DFT results

orthorhombic Mg3 O4 Zn1 (Pmmm, orthorhombic), positive charge carriers (holes)
functional: HSE06+SOC
Seebeck coefficient at 900 K (doping 1e+18 per cm³): 793 μV/K
Seebeck coefficient at 900 K (doping 1e+19 per cm³): 594 μV/K
Seebeck coefficient at 900 K (doping 1e+20 per cm³): 397 μV/K
Seebeck coefficient at 900 K (doping 1e+21 per cm³): 210 μV/K

HgGeSe (Pmn21)
functional: r2SCAN and r2SCAN+rVV10
highest polar longitudinal frequency: 236 cm-1